With r²SCAN, we obtain for tetragonal Ag$_3$Ba$_2$GaZn$_4$ (space group P$\bar{4}$m2) an elastic tensor component C$_{11}$ of 78.7 GPa, an elastic tensor component C$_{12}$ of 25.5 GPa, an elastic tensor component C$_{13}$ of 46.7 GPa, an elastic tensor component C$_{33}$ of 61.0 GPa, an elastic tensor component C$_{44}$ of 14.7 GPa and an elastic tensor component C$_{66}$ of 3.1 GPa.

Calculations on rhombohedral AsBBa$_2$Pd$_6$ (space group R$\bar{3}$m) with r²SCAN yield an elastic tensor component C$_{11}$ of 127 GPa, an elastic tensor component C$_{12}$ of 72.8 GPa, an elastic tensor component C$_{13}$ of 84.7 GPa, an elastic tensor component C$_{33}$ of 123 GPa, an elastic tensor component C$_{44}$ of 29.8 GPa and an elastic tensor component C$_{14}$ of -6.2 GPa.

Calculations on monoclinic CoCrRu (space group P2$_1$/m) with r²SCAN yield an elastic tensor component C$_{11}$ of 294 GPa, an elastic tensor component C$_{12}$ of 67.1 GPa, an elastic tensor component C$_{13}$ of 124 GPa, an elastic tensor component C$_{22}$ of 343 GPa, an elastic tensor component C$_{23}$ of 86.8 GPa and an elastic tensor component C$_{33}$ of 310 GPa.

Calculations on monoclinic MoO$_{12}$P$_4$ (space group C2/c) with r2SCAN+U yield an elastic tensor component C$_{46}$ of -15.8 GPa.